underdense amorphous InGaZnO₄ of density 4.75 g/cm³, Ga atom (bonded to 4 O at 1.84 to 1.92 Å), pristine, quenched model 5 by HSE06 on r2SCAN geometries (remark: such values missed their lab check; a learned potential made the glass) => quadrupole coupling C_Q of ⁷¹Ga 25.8 MHz